Computed values

* CuAsTe [C2/m]: r²SCAN plasma frequency 2.82 eV, rms Fermi velocity ⟨v_F²⟩^(1/2) 4.61 ×10⁵ m/s, product of electrical resistivity ρ and carrier mean free path λ 34.8 ×10⁻¹⁶ Ω m², minimum plasma energy ħω_p 1.55 eV, max. plasma freq. 4.25 eV, resistivity–mean free path product along the best axis 18.0 ×10⁻¹⁶ Ω m²
* YNiRh₂Ga₄ [R3̄m]: r²SCAN plasma frequency 4.59 eV, rms Fermi velocity ⟨v_F²⟩^(1/2) 5.12 ×10⁵ m/s, product of electrical resistivity ρ and carrier mean free path λ 14.2 ×10⁻¹⁶ Ω m², minimum plasma energy ħω_p 2.74 eV, max. plasma freq. 5.27 eV, resistivity–mean free path product along the best axis 11.4 ×10⁻¹⁶ Ω m²
* La6PtIn3 [Pnnm]: r²SCAN plasma frequency 1.79 eV, rms Fermi velocity ⟨v_F²⟩^(1/2) 2.06 ×10⁵ m/s, product of electrical resistivity ρ and carrier mean free path λ 34.2 ×10⁻¹⁶ Ω m², minimum plasma energy ħω_p 1.64 eV, max. plasma freq. 1.91 eV, resistivity–mean free path product along the best axis 31.0 ×10⁻¹⁶ Ω m²
* LiSrGe2 [Pnma]: r²SCAN plasma frequency 3.14 eV, rms Fermi velocity ⟨v_F²⟩^(1/2) 5.73 ×10⁵ m/s, product of electrical resistivity ρ and carrier mean free path λ 31.9 ×10⁻¹⁶ Ω m², minimum plasma energy ħω_p 1.36 eV, max. plasma freq. 3.98 eV, resistivity–mean free path product along the best axis 22.0 ×10⁻¹⁶ Ω m²
* Co2ZnAl3 [P4/mmm]: r²SCAN plasma frequency 3.87 eV, rms Fermi velocity ⟨v_F²⟩^(1/2) 5.79 ×10⁵ m/s, product of electrical resistivity ρ and carrier mean free path λ 20.3 ×10⁻¹⁶ Ω m², minimum plasma energy ħω_p 2.08 eV, max. plasma freq. 4.50 eV, resistivity–mean free path product along the best axis 15.5 ×10⁻¹⁶ Ω m²
* Sc₁₂C₅O [C2/m]: r²SCAN plasma frequency 1.89 eV, rms Fermi velocity ⟨v_F²⟩^(1/2) 2.27 ×10⁵ m/s, product of electrical resistivity ρ and carrier mean free path λ 34.4 ×10⁻¹⁶ Ω m², minimum plasma energy ħω_p 0.81 eV, max. plasma freq. 2.26 eV, resistivity–mean free path product along the best axis 24.5 ×10⁻¹⁶ Ω m²
* BaSrNi₂As₄ [Amm2]: r²SCAN plasma frequency 3.34 eV, rms Fermi velocity ⟨v_F²⟩^(1/2) 5.01 ×10⁵ m/s, product of electrical resistivity ρ and carrier mean free path λ 23.9 ×10⁻¹⁶ Ω m², minimum plasma energy ħω_p 2.03 eV, max. plasma freq. 4.09 eV, resistivity–mean free path product along the best axis 17.0 ×10⁻¹⁶ Ω m²
* Ni₂ScSnO₆ [R3]: r2SCAN+U plasma frequency 1.79 eV, rms Fermi velocity ⟨v_F²⟩^(1/2) 2.70 ×10⁵ m/s, product of electrical resistivity ρ and carrier mean free path λ 44.6 ×10⁻¹⁶ Ω m², minimum plasma energy ħω_p 1.61 eV, max. plasma freq. 2.11 eV, resistivity–mean free path product along the best axis 34.8 ×10⁻¹⁶ Ω m²
* CeCuGa3 [I4mm]: r²SCAN plasma frequency 3.75 eV, rms Fermi velocity ⟨v_F²⟩^(1/2) 5.01 ×10⁵ m/s, product of electrical resistivity ρ and carrier mean free path λ 19.4 ×10⁻¹⁶ Ω m², minimum plasma energy ħω_p 3.19 eV, max. plasma freq. 4.01 eV, resistivity–mean free path product along the best axis 17.3 ×10⁻¹⁶ Ω m²
* LaScPt₂Al [I4̄m2]: r²SCAN plasma frequency 3.64 eV, rms Fermi velocity ⟨v_F²⟩^(1/2) 3.64 ×10⁵ m/s, product of electrical resistivity ρ and carrier mean free path λ 14.8 ×10⁻¹⁶ Ω m², minimum plasma energy ħω_p 2.41 eV, max. plasma freq. 4.12 eV, resistivity–mean free path product along the best axis 11.6 ×10⁻¹⁶ Ω m²
* La₃Mg₂Au₃Al [Amm2]: r²SCAN plasma frequency 3.17 eV, rms Fermi velocity ⟨v_F²⟩^(1/2) 3.72 ×10⁵ m/s, product of electrical resistivity ρ and carrier mean free path λ 19.4 ×10⁻¹⁶ Ω m², minimum plasma energy ħω_p 2.38 eV, max. plasma freq. 4.20 eV, resistivity–mean free path product along the best axis 11.8 ×10⁻¹⁶ Ω m²
* Ba₂ZnGe₂ [C2/m]: r²SCAN plasma frequency 0.82 eV, rms Fermi velocity ⟨v_F²⟩^(1/2) 4.44 ×10⁵ m/s, product of electrical resistivity ρ and carrier mean free path λ 347 ×10⁻¹⁶ Ω m², minimum plasma energy ħω_p 0.58 eV, max. plasma freq. 1.04 eV, resistivity–mean free path product along the best axis 231 ×10⁻¹⁶ Ω m²